EuTiO3 (space group I4/mcm); GGA-PBEsol; largest spin moment on one atom 6.453 μB
fluorite-type CrO2 (space group Fm-3m); r²SCAN; largest spin moment on one atom 2.129 μB
Li2VCrO4 (space group C2/m); r²SCAN; largest spin moment on one atom 2.763 μB
VO2 (space group P42/mnm), on the lattice of SnO2; HSEsol; largest spin moment on one atom 0.998 μB